First-principles data

According to HSE06-D3(BJ)//r2SCAN+rVV10 with a ωB97M-V cluster correction, the etch step (*Si)2(*SiBr)SiBr + HF(g) → (*Si)2(*SiBr)SiF + HBr(g) (HF replacing Br) on Si(100)-(2×1), with one Br on each dimer atom (1.18 nm² cell) (remark: r2SCAN+rVV10 missed its lab check on barriers) has an activation energy Ea with respect to the adsorbed reactant state of 1.29 eV, a ΔE‡ measured from the separated reactants of 1.15 eV, a backward barrier from the surface-bound products of 1.43 eV and an overall energy barrier (largest increase from any state to a subsequent one, including desorption) of 1.29 eV.

At the HSE06-D3(BJ)//r2SCAN+rVV10 level, the reaction C6H13S* + H* → HexSH at a full inhibitor layer of hexanethiol (bound by HexSH + OH* → C6H13S* + H2O; 4.2 per nm²) on OH-terminated amorphous HfO2 (6.7 OH nm⁻²) (1.19 nm² supercell) (remark: r2SCAN+rVV10 missed its lab check on layers' densities and losses; one patch of a glass that a learned potential made) shows a barrier height of 0.50 eV, a ΔEr (products adsorbed on the surface) of 0.28 eV, an energy of reaction to the separated products of 1.42 eV and an energy of desorption of the volatile product of 1.14 eV.

At the rev-vdW-DF2//r2SCAN+rVV10 level, the reaction MoO2Br* + H2 → MoHO2* + HBr on CH3-terminated a-SiO2 (a proxy for SiOCH, with Si-CH3 and OH coverages of 2.8 and 1.4 nm⁻², respectively) holding the species formed in O-H* + MoO2Br2 → O-MoO2Br* + HBr (1.45 nm² supercell) (remark: not checked against measurements; one patch of a glass that a learned potential made; the slab may have a lower form) shows a reaction barrier from the adsorbed state of 1.50 eV, a transition-state energy referenced to the reactants at infinite separation of 1.44 eV, a reaction energy before product desorption, relative to the separated reactants of 1.15 eV, a reaction energy from the separated reactants to the separated products of 1.47 eV and an energy of desorption of the volatile product of 0.32 eV.

According to r2SCAN+rVV10, the reaction BCl3(g) + H* → BCl2* + HCl(g) (exchange with a surface group; the two bonds swap partners) at a surface Ge atom next to Ge on H-covered Si(001)-2×1 (2.36 nm² surface cell) (remark: not checked against measurements) has an energy barrier measured from the adsorbed state of 1.37 eV, an apparent barrier referenced to separated reactants of 1.11 eV, a backward barrier from the adsorbed products of 0.74 eV and an overall energy barrier including desorption (largest rise from any state to a later one) of 1.37 eV.

At the RPBE//r2SCAN+rVV10 level, the reaction Si3H8(g) → SiH(SiH3)2* + H* (dissociative adsorption) at neighbouring atoms of two dimers in one row (bare Ge and bare Ge) on clean Ge(001)-2×1 (2.56 nm² cell) (remark: r2SCAN+rVV10 missed its lab check on barriers) shows an energy barrier measured from the adsorbed state of 0.24 eV, an apparent barrier referenced to separated reactants of 0.73 eV, a ΔE‡_rev of 1.33 eV and an overall energy barrier (largest rise from any state to a later one) of 0.73 eV.

At the rev-vdW-DF2//r2SCAN+rVV10 level, the reaction MoO2(acac)2 → C10H13MoO6* + H* (by C-H scission; MoO2(acac)2 = bis(acetylacetonato)dioxomolybdenum) at a full inhibitor layer of bis(dimethylamino)dimethylsilane (bound by SiMe2(NMe2)2 → SiC6H17N2* + ½ H2; 2.0 per nm²) on clean Mo(110) surface (1.54 nm² supercell) (remark: not checked against measurements; the adsorbed precursor is ionized, so this holds only at about one per cell; the inhibitors move aside, over an unknown barrier) shows a reaction barrier from the adsorbed state of 1.02 eV.

At the r2SCAN+rVV10 level, the reaction RuO2(μ-O)2* + H2 → RuHO(OH)(μ-O)2* on amorphous Si3N4 with 4.3 NH2 and 4.3 NH per nm², carrying the product of RuO4 → RuO4* (with new covalent bonds) (1.16 nm² supercell) (remark: not checked against measurements; a spin crossing wasn't calculated; its edge-sharing tetrahedra may be unusually reactive; one patch of a glass that a learned potential made; the precursor's own reaction is doubtful; the slab has a lower form) shows a reaction barrier from the adsorbed state of 0.85 eV and a transition-state energy referenced to the reactants at infinite separation of 0.76 eV.

According to optB88-vdW//r2SCAN+rVV10, the reaction C2H5S2* + H* → ethanedithiol at a full inhibitor layer of 1,2-ethanedithiol (bound by ethanedithiol + OH* → C2H5S2* + H2O; 2.7 per nm²) on OH-terminated amorphous Al2O3 (7.2 OH nm⁻²) (1.11 nm² supercell) (remark: r2SCAN+rVV10 missed its lab check on layers' densities and losses; one patch of a glass that a learned potential made; the reference surface relaxed to a lower form; the slab has a lower form) has a barrier height of 0.27 eV, a ΔEr (products adsorbed on the surface) of -0.09 eV, an energy of reaction to the separated products of 1.18 eV and an energy of desorption of the volatile product of 1.26 eV.

At the r2SCAN+rVV10 level, the reaction HfCp2Cl2 → Hf(C5H5)Cl2* + C5H5* (HfCp2Cl2 = dichlorobis(cyclopentadienyl)hafnium) on clean Pt(111) surface (1.07 nm² supercell) (remark: this method missed its lab check on barriers; a lower, reacted state exists; its electronic state is in doubt; the saddle covers only part of the step; the saddle may be that of another motion) shows a reaction barrier from the adsorbed state of 0.47 eV.

At the r2SCAN+rVV10 level, the reaction RuO4 → RuO3* + O* at a full inhibitor layer of HCOOH (bound by HCOOH → CHO2* + ½ H2; 5.6 per nm²) on bare TiN(100) (1.78 nm² cell) (remark: not checked against measurements; its electronic state is in doubt; the adsorbed precursor is ionized, so this holds only at about one per cell) shows a reaction barrier from the adsorbed state of 0.67 eV.

According to optB88-vdW//r2SCAN+rVV10, the reaction [C4H9S]* + MoCl5 → Cl* + [C4H9S]MoCl4 at a full inhibitor layer of butanethiol (bound by BuSH + OH* → C4H9S* + H2O; 5.6 per nm²) on Cu2O(100) with 5.6 bridging OH per nm² (a model of copper's native oxide) (1.43 nm² cell) (remark: not checked against measurements; a higher saddle may lie on the way; a surface atom is drawn up, over an unknown barrier; from a constrained structure, not a true saddle; includes a rearrangement of the surface; the adsorbed precursor is ionized, so this holds only at about one per cell; the top may be a constrained point on the way into the layer) has a reaction barrier from the adsorbed state of 3.16 eV.

At the ωB97M-V//r2SCAN+rVV10 level, the reaction C6H6N* + H* → aniline at a full inhibitor layer of aniline (bound by aniline + OH* → C6H6N* + H2O; 2.3 per nm²) on m-ZrO2(-111) hydroxylated with 4.5 bridging OH nm⁻² (1.33 nm² supercell) (remark: r2SCAN+rVV10 missed its lab check on layers' densities and losses) shows a barrier height of 0.44 eV, a ΔEr (products adsorbed on the surface) of -0.10 eV, an energy of reaction to the separated products of 1.77 eV and an energy of desorption of the volatile product of 1.87 eV.